{"compound": "amorphous Si3N4 substrate covered with NH2 at 4.3 per nm² and NH at 4.3 per nm²", "system": "etch step (*N)3Si(NH2) + HF(g) + NH3(g) → (*N)3SiF + NH3(g) + NH3(g) (HF replacing NH2, with NH3 as the proton's relay), surface Si with pre-reaction bonds to N of 1.73, 1.73, 1.79 and 1.79 Å, of which the 1.73 Å one breaks, lateral cell area 1.16 nm²", "method": "RPBE//r²SCAN+rVV10", "remark": "r2SCAN+rVV10 missed its lab check on barriers; a proton is already shared or passed in the adsorbed state; its edge-sharing tetrahedra may be unusually reactive; one patch of a glass that a learned potential made; one site of one small amorphous model; the surface is metastable, as it has a lower form", "activation barrier (from the start of the path) [eV]": 1.07, "overall barrier (largest rise from any state to a later one, desorption included) [eV]": 1.07}
{"compound": "clean Ge(111) 2×2 surface with Ge adatoms", "system": "reaction PCl3(g) → PCl2* + Cl* (dissociative adsorption; PCl2 goes to the Ge adatom and Cl to the Ge rest atom) at an adatom and the nearest rest atom (bare Ge and bare Ge), periodic surface cell, 1.66 nm²", "method": "r²SCAN+rVV10", "remark": "this method missed its lab check on barriers; a barrierless path may exist", "activation barrier (from the adsorbed state) [eV]": 0.69, "transition-state energy (relative to the separated reactants) [eV]": 0.10, "reverse barrier [eV]": 1.73, "overall barrier (largest rise from any state to a later one) [eV]": 0.69}
{"compound": "hydroxylated (101) surface of α-cristobalite SiO2, 4.9 OH nm⁻², all single silanols", "system": "reaction O-SiMe2(NMe2)* + O3 → O-SiMe(NMe2)(CH2-OOOH)* (oxidant's insertion; following O-H* + SiMe2(NMe2)2 → O-SiMe2(NMe2)* + HNMe2; the grafted Si is bonded to one O of the surface), periodic surface cell, 1.63 nm²", "method": "rev-vdW-DF2//r²SCAN+rVV10", "remark": "not checked against measurements; an electron probably moves on adsorption; one determinant describes ozone poorly; the surface has already gained unpaired spins", "activation barrier (largest rise from a minimum to a saddle) [eV]": 1.07}
{"compound": "otherwise clean AlN(10-10)", "system": "reaction H2O(g) + Cl* → OH* + HCl(g) (exchange with a surface group; the molecule's H atom bonds to the surface group's Cl atom, and the rest of the molecule stays on the surface) at a surface Al atom, a neighbouring N bears H, 1.23 nm² cell", "method": "RPBE//r²SCAN+rVV10", "remark": "not checked against measurements; a barrierless path may exist; the saddle may be that of another motion", "activation barrier (from the adsorbed state) [eV]": 0.23, "transition-state energy (relative to the separated reactants) [eV]": 0.55, "reverse barrier (from the adsorbed products) [eV]": 0.27, "overall barrier (largest rise from any state to a later one, desorption included) [eV]": 0.61}
{"compound": "Si(100)-(2×1), with one H on each dimer atom", "system": "reaction Si-H* + Cu(hfac)(vtms) → Si-Cu(vtms)* + Hhfac (ligand exchange on a hydrogen-ended surface; vtms = vinyltrimethylsilane), 1.18 nm² cell", "method": "rev-vdW-DF2//r²SCAN+rVV10", "remark": "not checked against measurements; crowded by its periodic images", "activation barrier (from the adsorbed state) [eV]": 0.92, "transition-state energy (relative to the separated reactants) [eV]": 0.16, "reverse barrier (from the adsorbed products) [eV]": 0.13}
{"compound": "hydroxylated α-Al2O3(0001), with 15.3 bridging OH per nm²", "system": "reaction OH* + H2O2 → OOH* + H2O (surface group's replacement), 1.37 nm² cell", "method": "r²SCAN+rVV10", "remark": "not checked against measurements; a lower path may exist; the product isn't quite the equation's", "activation barrier (from the adsorbed state) [eV]": 2.88, "transition-state energy (relative to the separated reactants) [eV]": 2.05, "reverse barrier (from the adsorbed products) [eV]": 0.84}